DFT results

At the GGA-PBEsol level, NiPtCd2Al8 (#10) shows a mean interatomic distance between platinum and its 8 nearest neighbouring atoms of 2.545 angstrom and a mean interatomic distance between nickel and its 8 nearest neighbouring atoms of 2.450 angstrom.